At the SCAN level, NaAlSn2O6 (R3) shows a formation energy per atom of -2.2 eV/atom.

According to MACE-MPA-0 (machine-learned potential), LaZnAl (C2/m) has a formation energy per atom of -0.4 eV/atom.